We ran r²SCAN on LaIO5 in C2/c and found that its energy above the hull (EAH) is 61 meV/atom, its cohesive energy of the solid is 4.33 eV per atom, its mass per unit volume is 5.36 g/cm3 and its formation energy with SOC is -1.546 eV per atom. We ran r2SCAN+rVV10 on FrMgI3 in P63/mmc and found that its energy offset between the first and second valence bands is 0.15 eV. When HgIn4I2Br2 in C2/m is calculated with r2SCAN+rVV10, the theoretical lowest direct bandgap is 0.86 eV and the theoretical Eg (with SOC) is 0.00 eV. We ran r2SCAN+U on Fe2GeO4 in I41/a and found that its C16 is -4.9 GPa. We ran r2SCAN+rVV10 on LiTlTcCl6 in P-31c and found that its theoretical E_gap is 1.84 eV. We ran r²SCAN on LiAcPt2In in I-4m2 and found that its plasma frequency is 4.36 eV, its RMS Fermi velocity is 6.83 ×10⁵ m/s, its product of resistivity and mean free path is 18.3 ×10⁻¹⁶ Ω m², its minimum plasma energy ħω_p is 4.13 eV, its highest plasma frequency ωp in any direction is 4.79 eV and its ρλ product along the best axis is 16.0 ×10⁻¹⁶ Ω m². We ran HSE06 on pyrochlore praseodymium stannate (remark: 4f levels left out) and found that its theoretical E_gap is 4.38 eV. We ran r²SCAN on LiSiSe2 in P-1 and found that its 3p-projected electron count per Si site in the occupied bands is 2.4, its 4p-projected electron count per Se site in the occupied bands is 4.7 and its occupied Se 4p band centre relative to the VBM is -2.32 eV.